DFT results

r2SCAN predicts that S substituting for B (site 2 of 2) in TaNb2AlB8 in P6/mmm (1 in 32) has an average DOS within approximately ±0.4 eV of the Fermi level of 0.277 states/eV per atom. LDA gives a Ta substitutional on Ca (Ta_Ca) in CaLaCo4 in #216 (substituted fraction x = 1/4) an average DOS within approximately ±0.4 eV of the Fermi level of 1.376 states/eV per atom, a spin polarisation near the Fermi level of -14.27 %, a total magnetic moment per cell of 2.761 Bohr magnetons and a maximum local spin moment of 0.307 Bohr magnetons. r2SCAN predicts that an Au substitutional on Pt (Au_Pt) in Cu3Au-type Pt3Sn (Au doping level: 3.7%) has an average DOS within approximately ±0.4 eV of the Fermi level of 0.278 states/eV per atom. HSE06 predicts that a neutral Ag-on-Zn antisite (site 3 of 3) in Sr2AgZn4Ga3 in P-4m2 (30-atom cell) has an average DOS within approximately ±0.4 eV of the Fermi level of 0.339 states/eV per atom. r2SCAN+D3(BJ)-ATM gives a neutral Sn-on-Nb antisite (site 1 of 2) in SnHfNb2S8 in P2/m (24-atom cell) an average DOS within approximately ±0.4 eV of the Fermi level of 0.372 states/eV per atom. r2SCAN predicts that Ca4Ag2ZnGa in #166 has an average DOS within approximately ±0.4 eV of the Fermi level of 0.593 states/eV per atom. r2SCAN+rVV10 gives Ni3In2 in #194 an average DOS within approximately ±0.4 eV of the Fermi level of 0.560 states/eV per atom. TASK predicts that neutral Se on the Sc site (Se_Sc) (site 2 of 3) in Sc5Se8 in #12 (26 atoms/cell) has an average DOS within approximately ±0.4 eV of the Fermi level of 0.310 states/eV per atom. r2SCAN gives Zn substituting for Ga in V6PtGa in Pm-3 (1 in 4) an average DOS within approximately ±0.4 eV of the Fermi level of 1.109 states/eV per atom. PBEsol gives a neutral vacant Rh site (Va_Rh) in Sr2Rh3Zn in #166 (24 atoms/cell) an average DOS within approximately ±0.4 eV of the Fermi level of 0.822 states/eV per atom. rev-vdW-DF2 gives neutral Cu on the Ni site (Cu_Ni) (next to 4 Co and 8 Ni) in CoNi6Cu in #123 (32 atoms/cell) an average DOS within approximately ±0.4 eV of the Fermi level of 1.293 states/eV per atom, a spin polarisation near the Fermi level of -58.87 %, a total magnetic moment per cell of 19.27 Bohr magnetons and a maximum local spin moment of 1.687 Bohr magnetons. PBEsol predicts that neutral C on the N site (C_N) (next to 4 Ta) in ordered Ta1.5Nb0.5CN in #156 (32 atoms/cell) has an average DOS within approximately ±0.4 eV of the Fermi level of 0.573 states/eV per atom. PBEsol gives a neutral vacant Sb site (Va_Sb) in CaFe4Sb12 skutterudite (34 atoms/cell) an average DOS within approximately ±0.4 eV of the Fermi level of 0.781 states/eV per atom, a spin polarisation near the Fermi level of -9.13 %, a total magnetic moment per cell of 0.836 Bohr magnetons and a maximum local spin moment of 0.336 Bohr magnetons. HSE06 gives a Pb substitutional on In (Pb_In) in diindium selenide in #194 (substituted fraction x = 1/16) an average DOS within approximately ±0.4 eV of the Fermi level of 0.325 states/eV per atom. r2SCAN gives a Co substitutional on Ni (Co_Ni) in ScRhNiZn in #216 (substituted fraction x = 1/8) (remark: doubtful) an average DOS within approximately ±0.4 eV of the Fermi level of 0.328 states/eV per atom. r2SCAN+SOC predicts that Pd5Au2Te in C2/m has an average DOS within approximately ±0.4 eV of the Fermi level of 0.592 states/eV per atom.